DFT results

With PET-MAD-S 1.6 (machine-learned potential), we obtain for Hg$_5$S$_2$Se$_3$ (Imm2, #44) (remark: without LO-TO splitting) a highest-frequency Γ mode without LO–TO splitting of 256 1/cm. With r²SCAN+D4, we obtain for KCuCl2 (I-42d) (remark: without LO-TO splitting) a highest-frequency Γ mode without LO–TO splitting of 267 1/cm.